orthorhombic Mn2Co2N [No. 65] | PET-OMat-S (machine-learned potential) | ΔH_f: -0.12 eV/atom